Calculated properties

When a Zn atom (neighbours O at 1.98, 1.98, 2.03 and 2.05 Å; nearest metal Zn at 3.04 Å; 2.46 Å from the defect) at an O vacancy (charge +2; the missing O was bonded to 3 In and 2 Zn; nearest metals In at 2.3 Å, Zn at 2.5 Å, In at 2.5 Å, Zn at 2.5 Å and In at 2.6 Å) in amorphous indium gallium zinc oxide with an atomic ratio of In:Ga:Zn = 4:1:1 is calculated with r²SCAN (remark: not checked against measurements; a learned potential made the glass; includes a lasting rearrangement of the glass; without the cell's charged background, about 0.2 eV higher per unit of positive charge; with the core hole its sign may differ), the Zn 1s BE shift (initial state only) vs. mean Zn BE of the defect-free film is 0.29 eV and the ΔEB(Zn 1s, initial state) with respect to the same site in the defect-free cell is 0.54 eV.

When the antipolar Pbca phase of Hf₀.₅Zr₀.₅O₂ with Ge and Ce substituted on 6.25% and 6.25% of the cation sites, respectively (stress-free, one quasi-random Hf14Zr14Ge2Ce2O64 cell) is calculated with r2SCAN+rVV10 (remark: not checked against measurements), the relative energy (polar Pca2_1 phase = 0) is 8.3 meV per formula unit.

We ran PBEsol ΔSCF on r2SCAN+rVV10 geometries on a Ti atom (in C12H21O2Ti; bonded to 2 O and 5 C, and to O of the surface) of the adsorbed product of the step O-H* + Ti(C5Me5)(OMe)3 → O-Ti(C5Me5)(OMe)2* + MeOH on hydroxylated anatase TiO₂(001) at a terminal OH coverage of 4.7 nm⁻² (coverage 0.78 per nm²) (remark: its lab check passed, but had no case like this; the real surface's full reconstruction is left out; the product may have lower forms; less sure for a transition metal in a compound) and found that its EB(Ti 2p3/2) − EB(substrate Ti 2p3/2) is -1.34 eV.

When an O atom (bonded to 3 In and 1 Zn; 2.99 Å from the defect) at an O vacancy holding one H (charge -1; as H on metal; the missing O was bonded to 3 In; nearest metals In at 1.9 Å, In at 2.2 Å, In at 2.2 Å, Zn at 3.5 Å and Zn at 3.5 Å) in amorphous indium gallium zinc oxide with an atomic ratio of In:Ga:Zn = 3:1:2 is calculated with r²SCAN (remark: such values missed their lab check; a learned potential made the glass; it may ionize in a larger cell; metals trap two of the electrons, and in HSE06 such forms are almost never as stable as charge +1; includes a lasting rearrangement of the glass), the oxygen-17 quadrupolar coupling C_Q is -3.29 MHz and the asymmetry parameter η of the electric field gradient tensor is 0.43.

We ran r2SCAN + T-matrix and Boltzmann transport on an interstitial gold atom in zinc blende Ge₀.₅Si₀.₅ (ordered model, charge +1, no free-carrier scattering, 1e20 defects/cm³) (remark: this method missed its lab check on dopants that give free carriers; may not be converged in the phonon mesh; the real, disordered material conducts heat much less well; rough, as an atom is too loosely held to be harmonic) and found that its phonon heat conductivity at a temperature of 200 K is 35.9 W m⁻¹ K⁻¹, its phonon heat conductivity at a temperature of 400 K is 23.2 W m⁻¹ K⁻¹ and its phonon heat conductivity at a temperature of 600 K is 18.6 W m⁻¹ K⁻¹.

When Na at the Cu(111)/β-Si₃N₄(0001) coincidence interface (one solute atom per 0.50 nm², matched at 9:1 surface cells, rotated by 0°, Si3N4 strained by -0.3% and -0.3%) is calculated with RPBE (remark: the same calculation in r2SCAN missed its lab check; an idealized interface, with no sites tried inside the Si3N4; the conductor would break within itself first; the fracture surfaces are metastable; includes a transfer of charge that parted faces wouldn't have), the ΔW_sep per solute atom (Rice-Wang), solute on the Si₃N₄ fracture surface, negative for embrittlement is -1.65 eV.

We ran r²SCAN on interstitial W in cubic Sc2O3 in Ia-3 (remark: the spin is unsure; a lower state may be missing) and found that its unpaired electron number in the q = +6 state is 0.0, its unpaired electron number in the q = +5 state is 1, its unpaired electron number in the q = +4 state is 2, its unpaired electron number in the q = +3 state is 3, its unpaired electron number in the q = +1 state is 1 and its unpaired electron number in the q = 0 state is 0.0.

When a Si atom (in H4Si2; bonded to 2 H and Si, and to O of the surface; one of 2 alike) of reacted Si2H6 (split into H4Si2 (on O and Zn) and 2 × H (on Zn)) on bare wurtzite ZnO(10-10) (coverage 0.75 per nm²) is calculated with PBEsol ΔSCF on r2SCAN+rVV10 geometries (remark: not checked against measurements; other products may be lower), the Si 2p3/2 binding energy shift relative to Si bonded to 3 H and Si in gas-phase Si₂H₆ is -0.26 eV.

When a Hf atom (bonded to 6 O at 1.90 to 2.42 Å; 2.1 Å from the defect's centre; 1.5 Å into the monoclinic HfO2 from the interface) at an O vacancy (charge 0; 3.4 Å into the monoclinic HfO2 from the interface) in a stack of monoclinic HfO₂(001)/amorphous SiO₂ stack is calculated with PBEsol ΔSCF on HSE06 geometries (remark: atoms' shifts narrowly missed their lab check; one small model of the interface; the frozen core made Hf's shifts 21% too large in test molecules), the ΔEB(Hf 4f) relative to the average inside defect-free monoclinic HfO₂ is -0.84 eV, the frozen-orbital (initial-state) contribution to the Hf 4f BE shift relative to the mean line of the defect-free monoclinic HfO₂ interior is -0.56 eV and the final-state relaxation contribution to the Hf 4f BE shift relative to the average for atoms inside pristine monoclinic HfO₂ is -0.28 eV.

We ran r2SCAN+rVV10//rev-vdW-DF2 on the dissociation of adsorbed MoF₅ into adsorbed MoF₄ and F on H-precovered Mo(110) (10.7 H atoms per nm²) (1.12 nm² cell) (remark: the same calculation in rev-vdW-DF2 missed its lab check on clean surfaces' barriers) and found that its energy of the activated complex relative to the reactant in the gas phase is -3.48 eV and its ΔEa,app (covered − clean), with gas-phase reference states is 0.96 eV.

When the gas-phase dissociative electron attachment e⁻ + Co(CO)(NO)(CNMe) → Co(CO)(NO) + CNMe⁻ (as loosely held pieces) (CNMe: methyl isocyanide) is calculated with CCSD(T)//ωB97X-D3(BJ) (remark: not checked against measurements; some of this molecule's thresholds have a large triples correction), the thermodynamic energy threshold E_thr at 0 K is 2.03 eV.

We ran r2SCAN+rVV10 on the band of the Zr-O stretch of O bonded to Hf and Zr (mixed with the antisymmetric Zr-O stretch of O bonded to Hf and three Zr; one mode per cell) at the reacting site before the step O-HfCl3* + H2O → O-HfCl2(OH)* + HCl (earlier: HfCl4 binds at O-H and loses Cl as HCl) on hydroxylated (-111)-oriented monoclinic ZrO₂ surface with 4.5 × 10¹⁴ bridging OH/cm² (1.3 nm² cell) (remark: such values missed their lab check in r2SCAN+rVV10; less sure, as it couples to atoms that were held) and found that its harm. freq. is 591 cm⁻¹ and its ω_harm (D in place of H) is 591 cm⁻¹.

When Li on Ga's site next to Mg on Ga's site in wurtzite GaN in P63mc (net spin 1 μB at charge 0 and 2 μB at charge -1, in a metastable form at charge 0) is calculated with DD-r2SCAN (remark: may be a broken-symmetry spin state; the carrier changes its orbital on the way; from an extrapolated curve; such barriers missed their lab check, and real ones can be far lower), the classical barrier for hole capture at charge state -1 (configuration-coordinate diagram) is 0.00 eV and the activation barrier for capture of a hole at charge -1, Marcus model is 0.00 eV.

When initially bare Rh(111), after adsorbing 5.4 Cl per nm² (0.75 nm² cell) is calculated with r2SCAN+rVV10 (remark: from a provisional projection; r2SCAN+rVV10's magnetism here may be an artefact), the initial mean ICOHP of intact Rh–Rh backbonds, surface Rh later bonded to 1 added Cl is -1.27 eV and the back-bond strength as mean ICOHP after modification, intact Rh–Rh bonds of surface Rh bonded to 1 added Cl is -1.20 eV.

We ran HSE on an N vacancy with added 2 F near the interface of SiO2 on the polar faces of GaN (1.3 Å into the GaN from interface 1, the Ga face, (0001), of GaN against SiO2) (remark: one site in one model; a metastable level; this method missed its lab check) and found that its ε(+1/0) − E_VBM, GaN is 3.17 eV and its ε(0/-1) − E_VBM, GaN is 2.42 eV.

We ran RPBE on r2SCAN+rVV10 geometries on single Hf atom on freestanding 1H-phase MoTe₂ monolayer with two Te vacancies on opposite faces at nearest sites (remark: the same calculation in r2SCAN+rVV10 missed its lab check; at its deepest site the atom has taken the place of one Mo, which it pushed off) and found that its binding strength at the deepest site, measured from the isolated atom (positive if bound) is 5.19 eV and its relative energy of the deepest site (zero: adatom on pristine sheet) is -3.89 eV.

We ran optB86b-vdW on r2SCAN geometries on an interstitial nickel atom in hexagonal niobium diboride (NbB₂) in P6/mmm, No. 191 (remark: not checked against measurements; it pushes an atom of B off its site) and found that its dissolution energy of Ni, referenced to bulk Ni is 4.54 eV.

When gaseous Cr(CO)4(SMe2)⁻ (doublet, anion of: tetracarbonyl(dimethyl sulfide)chromium) is calculated with ωB97X-D3(BJ), the min. Cr-C distance (centre to ligand) is 1.803 Å, the longest Cr–C distance from the central atom to a ligand is 1.868 Å, the r(Cr-S) is 2.345 Å, the smallest angle subtended at chromium by two bonded carbon atoms is 88 degrees, the max. bond angle C-Cr-C is 160 degrees and the θ_min(C–Cr–S) is 91 degrees.

When the reaction Zr(OCH3)3* + F* + CH3OH(g) → Zr(OCH3)4* + HF(g) at a top Zr atom (originally bonded to 6 F) on (-111)-oriented β-ZrF₄ surface (1.80 nm² cell) is calculated with ωB97M-V//r2SCAN+rVV10 (remark: not checked against measurements; a state may be metastable), the reaction energy of the ligand's uptake is 0.43 eV.

When interstitial H near the interface of Al2O3 on cation-terminated In0.5Ga0.5As(001) (7.3 Å into the In0.5Ga0.5As from interface 1, the upper cation-terminated (001) face of In0.5Ga0.5As against Al2O3, bonded to 1 As at charge +1, bonded to 1 Ga at charge -1) is calculated with HSE (remark: one site in one model; shallow levels aren't counted), the stable charge state across the In₀.₅Ga₀.₅As band gap is 1 e.

When an O atom (bonded to 3 In; 3.26 Å from the defect) at an O vacancy (charge 0; the missing O was bonded to 2 In and 1 Ga; nearest metals In at 1.7 Å, Ga at 1.8 Å, In at 2.6 Å, Zn at 3.7 Å and Ga at 3.8 Å) in amorphous indium gallium zinc oxide with an atomic ratio of In:Ga:Zn = 10:1:1 is calculated with HSE06 on r2SCAN geometries (remark: such values missed their lab check; a learned potential made the glass), the oxygen-17 quadrupolar coupling C_Q is 5.96 MHz.

When the O atom (of those within 4 Å) whose 1s level changes most at an O vacancy (charge +2) in amorphous In-Ga oxide (In:Ga = 2:1) is calculated with r2SCAN ΔSCF (remark: not checked against measurements; a learned potential made the glass; without the cell's charged background, about 0.2 eV higher per unit of positive charge; some sites aren't minima in HSE06; some sites include a lasting rearrangement of the glass), the mean shift in O 1s core-electron binding energy (ΔCEBE) across 35 sites, measured from the oxygen average in the defect-free film is 0.28 eV, the O 1s core-level shift (CLS) from the mean O 1s BE of the defect-free film, minimum across 35 sites is -0.99 eV, the XPS binding-energy shift of O 1s from the oxygen average in the defect-free film (highest value among 35 sites) is 1.27 eV, the O 1s core-level binding energy shift relative to the O average in the defect-free film, averaged over the 11 sites bonded to 2 In and 1 Ga is 0.16 eV, the O 1s core-level binding energy shift relative to the O average in the defect-free film, averaged over the 7 sites bonded to 2 In and 2 Ga is 0.49 eV and the mean shift in O 1s core-electron binding energy (ΔCEBE) across the 5 sites whose first coordination shell is 3 In, measured from the O average in the defect-free film is 0.24 eV.

When diffusion of the pair of substitutional P and a vacancy on Si sites in bulk C11b MoSi2 is calculated with GGA-PBEsol (remark: not checked against measurements), the migration energy is 0.82 eV.

We ran HSE06 on r2SCAN geometries on orthorhombic Pmc2₁ MgZnO₂ with Al at 1.3×10²¹ cm⁻³ on 6.25% of Mg sites (ordered alloy, periodic array of neutral dopants, at the undoped r2SCAN lattice, no spin-orbit coupling) (remark: not checked against measurements) and found that its εF − εc is 1.133 eV.